Computed values

| Compound | System | Theory | Remark | Result |
|---|---|---|---|---|
| α-cristobalite SiO2(101) slab with single (Q3) silanols at a coverage of 4.9 nm⁻² | Zr atom (in Cl2HOZr; bonded to O and 2 Cl, and to 2 O of the surface) of the adsorbed product of the step O-ZrCl3* + H2O → O-ZrCl2(OH)* + HCl (earlier: ZrCl4 binds at O-H and loses Cl as HCl), 0.61 nm⁻² coverage | r2SCAN ΔSCF on r2SCAN+rVV10 geometries | its lab check passed, but had no case like this; its calibration, in a metal, may not carry over; the product may have lower forms; less sure for a transition metal in a compound | core-level Zr 3d5/2 binding energy (from the vacuum level of the adsorbate-free surface, calibrated to one measured line) 187.94 eV |
| amorphous indium gallium zinc oxide with an atomic ratio of In:Ga:Zn = 1:1:4 | H on metal at an O vacancy holding one H (charge +1) | HSE06 on r2SCAN geometries | such values missed their lab check, which had only other elements; a learned potential made the glass; some sites include a lasting rearrangement of the glass | size of the quadrupole coupling C_Q of ²H (mean over 12 sites) 0.052 MHz; size of the quadrupole coupling C_Q of ²H (lowest of 12 sites) 0.037 MHz; size of the quadrupole coupling C_Q of ²H (highest of 12 sites) 0.098 MHz; scatter (1σ) of the size of the quadrupole coupling C_Q of ²H (over 12 sites) 0.017 MHz |